Simulation summary

Q: What does r²SCAN give for C15 Laves phase TaV₂ (+2% [001] uniaxial strain, lateral dimensions fixed)?
A: The frequency of the lowest Γ-point optical mode (negative values denote imaginary frequencies) is 101.9 cm^-1.

Q: What does SevenNet-0 (machine-learned potential) give for SrPbHf₂O₆ in P4/mmm?
A: The frequency of the lowest Γ-point optical mode (negative values denote imaginary frequencies) is -96.47 cm^-1.

Task: estimate the LAK result for antifluorite magnesium stannide in Fm3̄m.
Answer: frequency of the lowest Γ-point optical mode (negative values denote imaginary frequencies) 189.3 cm^-1

Task: estimate the WC result for CdZnSe₂ in P3m1.
Answer: frequency of the lowest Γ-point optical mode (negative values denote imaginary frequencies) 31.91 cm^-1

Q: What does PBE+D4 give for delafossite copper indium oxide?
A: The frequency of the lowest Γ-point optical mode (negative values denote imaginary frequencies) is 120.2 cm^-1.

Task: estimate the PET-MAD-S 1.6 (machine-learned potential) result for palladium ditelluride in Pa3̄.
Answer: frequency of the lowest Γ-point optical mode (negative values denote imaginary frequencies) 51.92 cm^-1

Task: estimate the GGA-PBEsol result for PdNiSn₂ in P3̄m1.
Answer: frequency of the lowest Γ-point optical mode (negative values denote imaginary frequencies) 136.0 cm^-1

Q: What does MACE-MPA-0 (machine-learned potential) give for PbCaNb2O6 in P4/mmm?
A: The frequency of the lowest Γ-point optical mode (negative values denote imaginary frequencies) is -110.3 cm^-1.

Task: estimate the GGA-PBEsol result for LiSbSe2 in R-3m.
Answer: frequency of the lowest Γ-point optical mode (negative values denote imaginary frequencies) 62.23 cm^-1

Task: estimate the SevenNet-l3i5 (machine-learned potential) result for HfVNi2 in P4/mmm.
Answer: frequency of the lowest Γ-point optical mode (negative values denote imaginary frequencies) 95.10 cm^-1

Q: What does GGA-PBEsol give for Cd₃MgSe₃Te in P3m1?
A: The frequency of the lowest Γ-point optical mode (negative values denote imaginary frequencies) is 24.90 cm^-1.

Experiment gives ZnS (phase not stated) an electronic permittivity of 5.2.
Q: What does r2SCAN+D4 give for 4H-ZnS in P63mc?
A: The frequency of the lowest Γ-point optical mode (negative values denote imaginary frequencies) is 56.57 cm^-1 and the ε∞ (isotropic average) is 5.413.

Task: estimate the bond-order (force field) result for CdZnTe2 in R3m (-2% biaxial strain in the (0001) plane).
Answer: frequency of the lowest Γ-point optical mode (negative values denote imaginary frequencies) 61.22 cm^-1

Q: What does GGA-PBE give for WSiAs in P4/nmm (lattice fixed to that of TaSiAs)?
A: The frequency of the lowest Γ-point optical mode (negative values denote imaginary frequencies) is 101.6 cm^-1.

Q: What does PET-OMat-S (machine-learned potential) give for TiV₃O₈ in Pmmm?
A: The frequency of the lowest Γ-point optical mode (negative values denote imaginary frequencies) is -92.27 cm^-1.

Task: estimate the PET-OMat-S (machine-learned potential) result for gray antimony (Sb).
Answer: frequency of the lowest Γ-point optical mode (negative values denote imaginary frequencies) 115.3 cm^-1